SiBr₃ (R3̄), at a pressure of 2 GPa by evGW@r2SCAN => computed band gap 7.0 eV
Zr₄AsC₂S (P6̄m2) by HSE06 => computed band gap 0.0 eV
Zn₆S₃Se₂Te (P31m) by PBEsol => formation energy -0.7 eV per atom
CsTlO₂ (R3̄m), (0001) plane strained biaxially by -2.25% by PBEsol => static dielectric constant 16